Computed values

formula, space group, method, result
HgB2S4, I-4, DFT-r2SCAN, magnetic moment 0.00 μB per atom
BaMgHg2O4, I4/mcm, r2SCAN+rVV10, magnetic moment 0.00 μB per atom
orthorhombic Li2Y3Al9, "Immm, no. 71", DFT-PBE, magnetic moment 0.00 μB per atom
hexagonal NaCdIn, "P-6m2, no. 187", DFT-r2SCAN, E_form -0.18 eV atom⁻¹